{"compound": "amorphous InGaZnO4 (cooled at 270 K/ps)", "system": "O atom (bonded to 2 In and 1 Zn at 1.93 to 2.11 Å), defect-free, quenched sample 2", "method": "r²SCAN with semicore states", "remark": "such values missed their lab check; a learned potential made the glass", "¹⁷O NMR quadrupolar coupling parameter C_Q [MHz]": 5.47}